Simulation summary

rev-vdW-DF2 run on bare Ta(110), ordered monolayer of the thiol C8H18S (R-SH → RS* + ½ H2, R = octyl), 3.72 molecules per nm², 2 per cell (remark: this kind of calculation missed its lab check; such changes were mostly too negative) finished: change in work function on coating = -2.13 eV